Computed values

r2SCAN+rVV10 and r2SCAN run on KNdS2 (R-3m, no. 166) finished: strongest IR peak position = 176 1/cm, band strength A of the most intense IR absorption = 1211 km/mol, total infrared absorption intensity = 1529 km/mol, maximum polar LO phonon wavenumber = 296 1/cm
r2SCAN+U run on Mg3NiO4 (Pm-3m, no. 221), Mg 2p3/2 core level finished: VBM-referenced binding energy (BE) = 49.14 eV
r2SCAN + spin-orbit coupling run on CuAu-ordered CuInSe2 (remark: The undoped crystal's own electrons and holes change the coefficient by 10 μV/K or more up to 10¹⁹ per cm³ at 300 K, up to 10²⁰ at 600 K and up to 10²⁰ at 900 K, and the second set's often at heavier doping and lower temperature too. Those values, of which some even have their sign reversed, hang on the gap, and on giving electrons and holes the same relaxation time. r2SCAN usually makes a gap too narrow) finished: intrinsic electrical conductivity divided by the relaxation time at room temperature = 0.46 ×10¹⁸ per Ω m s, intrinsic electrical conductivity divided by the relaxation time at 600 K = 1.4 ×10¹⁸ per Ω m s, intrinsic electrical conductivity divided by the relaxation time at 900 K = 2.8 ×10¹⁸ per Ω m s
r2SCAN run on ZnAlPS (R3m, no. 160) finished: largest electro-optic tensor element rij = 1.76 pm/V, largest product of the cubed refractive index and the Pockels coefficient = 28.1 pm/V, highest n³r normalized by the relative permittivity in the field direction = 3.04 pm/V